Calculations on the CH3CH2CHC adsorbate on Ir(100) with optB88-vdW//rev-vdW-DF2 (remark: the same calculation in rev-vdW-DF2 missed its lab check) yield an E_f (vs. CH4(g), H2(g)) of 2.33 eV.

With optB88-vdW//rev-vdW-DF2, we obtain for dmpd adsorbed on Ru(10-15) precovered with 13.3 O per nm² (1.35 nm² cell, dmpd: 2,4-dimethylpentadienyl) (remark: the same calculation in rev-vdW-DF2 missed its lab check on clean surfaces; the layer rearranges into a higher form than its reference, and a lower one may exist; the search may have missed a lower arrangement of the layer) an E_f (vs. CH4(g), H2(g)) of 5.84 eV and a shift in adsorption energy vs. the clean surface (positive if weaker) of 2.62 eV.

Calculations on SiH2CH3 adsorbed on an IrSi(011) slab (axes b < a < c), Si-terminated and precovered with 7.6 Si per nm² (1.57 nm² cell) with r2SCAN+rVV10//rev-vdW-DF2 (remark: the same calculation in rev-vdW-DF2 missed its lab check on clean surfaces) yield a reaction energy to form it from the gases CH4, SiH4 and H2 of -0.67 eV and a shift in adsorption energy vs. the clean surface (positive if weaker) of 0.91 eV.

Calculations on CH3CHCH2N(CH3)CH3 adsorbed on Ni/Si-terminated NiSi(010) (axes b < a < c) with r2SCAN+rVV10//rev-vdW-DF2 (remark: the same calculation in rev-vdW-DF2 missed its lab check) yield a reaction energy to form it from the gases CH4, NH3 and H2 of 2.54 eV.

With r2SCAN+rVV10//rev-vdW-DF2, we obtain for CHCHCCHCHCHC adsorbed on Rh(100) (remark: the same calculation in rev-vdW-DF2 missed its lab check) an E_f (vs. CH4(g), H2(g)) of 6.28 eV.

With optB88-vdW//rev-vdW-DF2, we obtain for SiHI2 on Mo3Si(110) with Si termination and an Br precoverage of 7.4 per nm² (1.35 nm² cell) (remark: the same calculation in rev-vdW-DF2 missed its lab check on clean surfaces; the layer rearranges into a higher form than its reference, and a lower one may exist; an adsorbed state may be short-lived) a reaction energy to form it from the gases HI, SiH4 and H2 of -0.92 eV and a shift in adsorption energy vs. the clean surface (positive if weaker) of 2.40 eV.

With optB88-vdW//rev-vdW-DF2, we obtain for Ni(iPr-amd) adsorbed on Al-terminated NiAl(100) (iPr-amd: N,N'-diisopropylacetamidinate) (remark: the same calculation in rev-vdW-DF2 missed its lab check) a reaction energy to form it from solid nickel and gaseous CH4, NH3 and H2 of 3.78 eV.

Calculations on CCHCC on the θ-CuAl2(101) surface terminated by Al and Cu with optB88-vdW//rev-vdW-DF2 (remark: the same calculation in rev-vdW-DF2 missed its lab check) yield an E_f (vs. CH4(g), H2(g)) of 6.99 eV.

With r2SCAN+rVV10//rev-vdW-DF2, we obtain for CH3O on O/Mo(110) at an O precoverage of 8.0 atoms/nm² (1.12 nm² cell) (remark: the same calculation in rev-vdW-DF2 missed its lab check on clean surfaces) a reaction energy to form it from the gases CH4, H2O and H2 of -0.58 eV and a shift in adsorption energy vs. the clean surface (positive if weaker) of -0.01 eV.

With r2SCAN+rVV10//rev-vdW-DF2, we obtain for adsorbed cyclo[CH(SiI2)CHCHCHCH] on the Si-terminated Mo5Si3(110) surface (remark: the same calculation in rev-vdW-DF2 missed its lab check; some starts fell apart, so it may be short-lived) a formation energy with HI(g), SiH4(g), CH4(g) and H2(g) as reference species of 2.70 eV.

Calculations on O-vacancy defect near the interface between GeO2 and Ge(111) (0.6 Å into the amorphous GeO2 from interface 1, at a site bonded to 2 Ge, Fermi level at the VBM of Ge, against O2 molecules) with r²SCAN (remark: one site in one model; not checked against measurements) yield a formation energy (q = +1) of 4.33 eV, a formation energy (q = 0) of 2.84 eV, a formation energy (q = -1) of 3.59 eV and a formation energy (q = -2) of 4.40 eV.

With r²SCAN, we obtain for V_Ge near the interface of SiO2 on a strain-relaxed Si0.25Ge0.75(001) substrate (9.0 Å into the Si0.25Ge0.75 from interface 2, at a site bonded to 3 Ge + 1 Si, Fermi level at the VBM of Si0.25Ge0.75, against Ge) (remark: one site in one model; not converged with the cell's size; not checked against measurements) a formation energy (q = +1) of 3.68 eV, a formation energy (q = -2) of 3.57 eV and a formation energy (q = -3) of 4.23 eV.

With HISS, we obtain for interstitial O near the interface of amorphous SiO2 on amorphous InGaZnO4 (model 2) (4.0 Å into the amorphous InGaZnO4 from interface 2, bonded to 2 In + 1 Zn at charge +1, bonded to 2 In + 1 Zn at charge -2, Fermi level at the VBM of amorphous InGaZnO4, against O2 molecules) (remark: one site in one model; the defect moves or rebonds away from this site; not checked against measurements) a formation energy (q = +1) of -1.15 eV and a formation energy (q = 0) of 0.52 eV.

Calculations on SiH3SiHSiH3 adsorbed on the W-precovered (18.5 nm⁻²), Si-terminated (112) surface of tetragonal WSi2 (1.24 nm² cell) with optB88-vdW//rev-vdW-DF2 (remark: the same calculation in rev-vdW-DF2 missed its lab check on clean surfaces; an adsorbate has partly split; an adsorbed state may be short-lived; the layer is metastable) yield an E_f (vs. SiH4(g), H2(g)) of -5.11 eV and a shift in adsorption energy vs. the clean surface (positive if weaker) of -3.95 eV.